Calculations on a neutral zinc-site vacancy (VZn) (next to 6 Sc and 3 Zn) in ScZn2 in P-62m (Sc-rich environment, 27 atoms per supercell) with DFT (PBEsol) yield an E_f of 0.9 eV. Calculations on Sc4HfNi5 in P4/mmm with r2SCAN meta-GGA yield a DOS within ~0.2 eV of E_F of 0.704 states/eV per atom. Experiment gives Cu0.6Au0.4 (alloy) a mean surface energy of 0.93 J/m² (1123 K). Calculations on the Au2Cu3 (110) surface in Immm (8.6 Å thick) with DFT (PBEsol) yield a specific surface energy of 1.3 J m-2. Calculations on Cr3Si-type Ta3Pt with MACE-MPA-0 (machine-learned potential) yield a bulk modulus K of 305 GPa. With r²SCAN+D4, we obtain for the (010) surface of CdZn2O3 in Cc (15.1 Å film) a specific surface energy of 1.2 J m-2. Calculations on In2Al4As3Sb3 in P3m1 with TASK yield a calculated maximum gap around the Fermi energy of 0.856 eV and a calculated HOMO-LUMO gap of 0.856 eV. With PET-OMat-S (machine-learned potential), we obtain for Co substituting for Ni (5-fold site) in ScNi2Ge3 in Fmmm (1 in 8) a substitutional energy of 0.2 eV. Calculations on PdPtSe2O6 in P-1 with r²SCAN+rVV10 yield a bulk modulus K of 29 GPa. With GW (G0W0@PBEsol), we obtain for LiO2Cl in P42/ncm a calculated minimum direct band gap of 5.867 eV. Calculations on the Ta2BP (11-20) surface in P63/mmc (6.6 Å thick) with DFT (PBEsol) yield a specific surface energy of 3.4 J m-2. With MACE-MPA-0+D3(BJ) (machine-learned potential), we obtain for Sc6IrO12 in R-3 a stiffness matrix element C44 of 79.63 GPa, a Poisson's ratio (Voigt–Reuss–Hill average) of 0.321, a longitudinal sound speed in the polycrystalline material of 7.046 km s⁻¹, a v_t (polycrystal) of 3.618 km s⁻¹ and a Debye temperature derived from elastic moduli of 535.7 K. Calculations on indium substituting for palladium (InPd) in MgSc4PdCu2 in R-3m (substituted fraction x = 1/4) with r2SCAN meta-GGA yield a substitutional energy of 1.1 eV. With r2SCAN meta-GGA, we obtain for the (001) surface of YS2 in P21/c (11.6 Å film) a conduction band minimum below the vacuum level of 4.0 eV. Calculations on a neutral native chlorine interstitial (Cl_i) in RbKTl2Cl4 in P2/m (32-atom cell, μ_i = μ_i(pure element)) with AM05 (remark: doubtful: it includes the strain energy of another functional's geometry) yield an E_f of 0.6 eV. With HSE06 hybrid DFT, we obtain for PuH3 in P63/mmc (remark: not the ground state) a DOS within ~0.4 eV of E_F of 0.030 states/eV per atom, a spin polarisation near the Fermi level of 99.69 % and a maximum spin magnetic moment on a single atom of 4.059 μ_B. Calculations on the (11-20) surface of Ag5Al3 in R3m (7.3 Å film) with DFT (PBEsol) yield a specific surface energy of 1.1 J m-2. Calculations on a nanosheet of SiSe in Cmc21 (2-layer slab) with MVS yield a m_e* of 0.31 m_e. Calculations on ZrTiV3Ir in R3m with DFT (PBEsol) yield a DOS within ~0.4 eV of E_F of 0.831 states/eV per atom, a G_Hill of 74.37 GPa, a Young's modulus (Voigt–Reuss–Hill average) of 198.1 GPa, a ΔE_mix vs. R-3m Zr2V3Ir and R-3m Ti2V3Ir of 7.569 meV per atom, a Poisson's ratio (Voigt–Reuss–Hill average) of 0.332 and a longitudinal sound speed in the polycrystalline material of 5.812 km s⁻¹. Calculations on YScAlN3 in P3m1 with DD-r²SCANH yield a calculated maximum gap around the Fermi energy of 1.156 eV and a calculated HOMO-LUMO gap of 1.156 eV. With HSE06 hybrid DFT, we obtain for Rb2HOBr in P21/m a calculated minimum direct band gap of 4.917 eV. With sX-LDA, we obtain for GeSb2Te4 in R3m a calculated maximum gap around the Fermi energy of 0.312 eV and a calculated HOMO-LUMO gap of 0.312 eV. With vdW-DF3-opt2, we obtain for the Bi2S3 (0001) surface in R-3c (9.3 Å thick) (remark: doubtful: it includes the strain energy of another functional's geometry) a specific surface energy of 0.5 J m-2. With r2SCAN meta-GGA, we obtain for rubidium substituting for barium (RbBa) (12-fold site) in Ba3Mg2Cu2Sb4 in P-3m1 (substituted fraction x = 1/12) a lattice constant a of 4.660 Å, a c lattice constant of 17.96 Å, a mean dopant-site bond length (CN = 12) of 3.642 Å and a per-atom volume change ΔV/V_0 of 0.306 %. Calculations on the SrAuBi (110) surface in F-43m (10.0 Å thick) with HSE06 hybrid DFT (remark: doubtful) yield a conduction band minimum below the vacuum level of 2.9 eV.